Within r2SCAN+rVV10, alpha-NaFeO2-type KBiS2 is found to have a formation energy from the elements of -0.95 eV/atom.

LiAcH3 (#221) was studied in BEEF-vdW, where its formation energy from the elements equals -0.36 eV/atom.

Within r2SCAN, Yb3HgPbH2 (#107) is found to have a formation energy from the elements of -0.71 eV/atom.

Within r2SCAN+rVV10, CsSeCN (#99) is found to have a formation energy from the elements of -0.43 eV/atom.

Within r2SCAN, Ru2Pd2Be3 (I4/mmm) is found to have a formation energy from the elements of -0.41 eV/atom.

Within r2SCAN+rVV10, MgBeN (R-3m) is found to have a formation energy from the elements of -0.93 eV/atom.

Nb2SeSCl2 (P3m1) was studied in r2SCAN+D4, where its formation energy from the elements equals -1.38 eV/atom.

Within r2SCAN, La3Cu4P4O2 (I4/mmm) is found to have a formation energy from the elements of -1.57 eV/atom.

Within r2SCAN, Sc3CdO (Pm-3m) is found to have a formation energy from the elements of -1.52 eV/atom.

Within r2SCAN, perovskite SrPdH3 is found to have a formation energy from the elements of -0.58 eV/atom.

Within r2SCAN, Na2Ni3S4 (#70) is found to have a formation energy from the elements of -0.75 eV/atom.

Sn2SeBr2 (R-3m) was studied in HSE06+D3, where its formation energy from the elements equals -0.62 eV/atom.

MoO3·2H2O (#4) was studied in r2SCAN+rVV10, where its formation energy from the elements equals -1.47 eV/atom. When H2MoO4(H2O) (yellow, P21/c) is measured, the formation enthalpy is -331.4 kcal/mol, or -1.437 eV/atom (298 K).

Within PBEsol, LaSbS (I4/mmm) is found to have a formation energy from the elements of -1.62 eV/atom.

Al3BS6 (#5) was studied in r2SCAN, where its formation energy from the elements equals -0.97 eV/atom.

Within HSE06, Cu2ZnGa2Se5 (#5) is found to have a formation energy from the elements of -0.67 eV/atom.

Within r2SCAN, monoclinic Cu2SiS3 (Cc) is found to have a formation energy from the elements of -0.55 eV/atom.

Within r2SCAN+rVV10, NaCrTiS4 (#6) is found to have a formation energy from the elements of -1.37 eV/atom.

GaSbO4 (Pnc2) was studied in r2SCAN, where its formation energy from the elements equals -1.77 eV/atom.

NaH (#194) was studied in r2SCAN, where its formation energy from the elements equals -0.25 eV/atom. Experimentally, NaH (rock-salt, Fm-3m) has a formation enthalpy of -13.7 kcal/mol (298 K).

Within r2SCAN+rVV10, RbPCl6 (#166) is found to have a formation energy from the elements of -1.16 eV/atom.

Within r2SCAN+D4, As2S3 (#5) is found to have a formation energy from the elements of -0.16 eV/atom. As measured, As2S3 (α, orpiment, P21/c) has a formation enthalpy of -85.8 kJ/mol, or -0.178 eV/atom (298.15 K).

RbHgF3 (#11) was studied in r2SCAN, where its formation energy from the elements equals -2.10 eV/atom.

Lu3(BO3)(CO3)3 (#161) was studied in r2SCAN, where its formation energy from the elements equals -2.61 eV/atom.

Within r2SCAN+rVV10, Y2Se3 (#62) is found to have a formation energy from the elements of -2.19 eV/atom.

Cs2NaBiBr6 (#164) was studied in r2SCAN+rVV10, where its formation energy from the elements equals -1.56 eV/atom.

Within optB86b-vdW, Au2BrF (#35) is found to have a formation energy from the elements of -0.29 eV/atom.

Within r2SCAN, EuTaN2 (#166) is found to have a formation energy from the elements of -1.39 eV/atom.

Within r2SCAN+rVV10, Li2MgSnTe4 (#7) is found to have a formation energy from the elements of -0.77 eV/atom.

C14 Laves phase Na2Ba (#194) was studied in r2SCAN, where its formation energy from the elements equals -0.02 eV/atom.

Within r2SCAN+D4, Sc(SCN)Cl2 (#2) is found to have a formation energy from the elements of -1.29 eV/atom.

Within r2SCAN+rVV10, Cs3SbS4 (#160) is found to have a formation energy from the elements of -1.10 eV/atom.